First-principles data

Nb$_2$PS$_{10}$ (P2$_1$2$_1$2), neutral P monovacancy, in the phosphorus-rich limit | r2SCAN+rVV10 (remark: ends as S on P's site beside a vacancy of S) | unrelaxed formation energy: 5.88 eV | change of net moment: 1 μB